Computed values

When trigonal cesium rubidium bismuth fluoride CsRbBiF<sub>6</sub> in P-31c is calculated with r²SCAN shifted to the HSE06 gap, the optical anisotropy Δn in the long-wavelength limit is 0.026, the birefringence Δn at 589 nm is 0.018 and the absorption threshold for vertical transitions at α = 1 μm⁻¹ is 1.59 eV.